{"compound": "Ru4Co", "space_group": "#166", "method": "PET-OMat-S (machine-learned potential)", "remark": "without LO-TO splitting", "highest Γ-point phonon frequency [cm^-1]": 232}
{"compound": "Ca2RhF8(001) surface", "space_group": "#12", "system": "8.5 Å film", "method": "r2SCAN", "conduction band minimum below the vacuum level [eV]": 6.05}
{"compound": "Ir3Pd5", "space_group": "Cmmm", "method": "PET-MAD-S 1.6 (machine-learned potential)", "V/N [Å3/atom]": 14.6}
{"compound": "AgNCO", "space_group": "R3m", "system": "neutral H interstitial, 32-atom cell, from the pure elements", "method": "SevenNet-0 (machine-learned potential)", "remark": "doubtful: the cell's symmetry or starting geometry may have kept it from a lower structure", "defect formation enthalpy ΔH_f [eV]": 1.66}
{"compound": "TiCo2P2", "space_group": "#164", "method": "LAK", "D(E) averaged from about 0.4 eV below to about 0.4 eV above E_F [states/eV per atom]": 0.669}
{"compound": "Y3Sn7(100) surface", "space_group": "#65", "system": "8.7 Å film", "method": "MS0", "remark": "doubtful: it includes the strain energy of another functional's geometry", "surface formation energy [J/m²]": 0.86}
{"compound": "Hf4CuZn3(110) surface", "space_group": "#123", "system": "6.8 Å film", "method": "HSE06", "remark": "doubtful: it includes the strain energy of another functional's geometry", "surface formation energy [J/m²]": 1.87}
{"compound": "Sc2PdAu", "space_group": "#123", "system": "Zr on the Sc site, 1 in 16", "method": "HSE06", "D(E) averaged from about 0.4 eV below to about 0.4 eV above E_F [states/eV per atom]": 0.541}
{"compound": "MnPt3(0001) surface", "space_group": "#194", "system": "6.8 Å film", "method": "PBEsol", "surface formation energy [J/m²]": 1.81}
{"compound": "BaCo2Ga5(010) surface", "space_group": "#71", "system": "10.3 Å film", "method": "HSE06", "remark": "doubtful: it includes the strain energy of another functional's geometry", "surface formation energy [J/m²]": 1.06}
{"compound": "Zr5Ni4Al", "space_group": "#83", "system": "Sc on the Zr site (4-fold site), 1 in 15", "method": "PBEsol", "D(E) averaged from about 0.4 eV below to about 0.4 eV above E_F [states/eV per atom]": 0.789}
{"compound": "HfZr2TiSi8", "space_group": "#38", "system": "W on the Zr site, 1 in 8", "method": "PBEsol", "D(E) averaged from about 0.4 eV below to about 0.4 eV above E_F [states/eV per atom]": 0.325}
{"compound": "NbMoN2(11-20) surface", "space_group": "#194", "system": "7.2 Å film", "method": "PET-MAD-S 1.6 (machine-learned potential)", "surface formation energy [J/m²]": 2.76}
{"compound": "CaSc2O4", "space_group": "Cmcm", "system": "In substituting for Ca, 1 in 6", "method": "HSE06", "calculated maximum gap around the Fermi energy [eV]": 4.290, "calculated highest occupied to lowest unoccupied eigenvalue gap [eV]": 0.000}
{"compound": "α-tantalum hemicarbide", "space_group": "#164", "system": "La on the Ta site, 1 in 18", "method": "HSE06", "D(E) averaged from about 0.4 eV below to about 0.4 eV above E_F [states/eV per atom]": 0.295}
{"compound": "KMnTe2", "space_group": "#119", "method": "vdW-DF-C09", "D(E) averaged from about 0.2 eV below to about 0.2 eV above E_F [states/eV per atom]": 0.387, "Fermi-surface average of v_F [10⁵ m/s]": 4.157, "spin polarization around the Fermi energy [%]": 99.87, "largest on-site spin moment [μ_B]": 4.026}